DFT results

When rhombohedral ordered CdS0.4Se0.6 (R3m) is calculated with DFT-PBEsol, the calculated band gap is 0.52 eV.

When orthorhombic CdHg2Te2Se (Cmc2_1) is calculated with GAM, the calculated band gap is 0.00 eV.

We ran DFT-HSE06 on cubic TiAuGa (F-43m) and found that its calculated band gap is 0.98 eV.

We ran HISS on tetragonal ordered BeS0.5Se0.5 (I-42d) (P = 8 GPa) and found that its calculated band gap is 3.96 eV.